Sr2MnSn2O7 in P-421m by PBE+U => largest spin moment on one atom 4.550 μB
Ge$_{2}$Sc$_{2}$Te$_{5}$ in P$\bar{3}$m1, no. 164, under biaxial strain of +0.8% in the (10$\bar{1}$0) plane by rev-vdW-DF2 => energy relative to the unstrained cell 0.737 meV/atom, mean in-plane stress, positive in tension 0.546 GPa